Calculations on an O vacancy with added S near the interface of amorphous Al2O3 on amorphous InGaZnO4 (5.1 Å into the amorphous Al2O3 from interface 1) with r2SCAN (remark: one site in one model; shallow levels aren't counted; includes a wider rearrangement of the stack) yield a stable charge state at the a-InGaZnO4 VBM of 4 e and a stable charge state at the CBM of amorphous InGaZnO4 of 0.00 e.
Calculations on the N_O substitutional defect near the amorphous SiO2–amorphous InGaZnO4 interface, model 2 (distance from interface 1 into the amorphous InGaZnO4: 1.5 Å) with HISS (remark: one site in one model; shallow levels aren't counted) yield a stable charge state at the a-InGaZnO4 VBM of 3 e and a stable charge state at the CBM of amorphous InGaZnO4 of 0.00 e.
With HISS, we obtain for vacant O site near the boundary between non-crystalline HfO2 and non-crystalline InGaZnO4 (site in the amorphous InGaZnO4 film, 6.5 Å off interface 2, bonds to 1 gallium, 1 indium and 1 zinc) (remark: one site in one model; shallow levels aren't counted; a nearby site is lower; a lower state of another sort isn't counted; a lower structure may be missing) a stable charge state at the a-InGaZnO4 VBM of 2 e and a stable charge state at the CBM of amorphous InGaZnO4 of 0.00 e.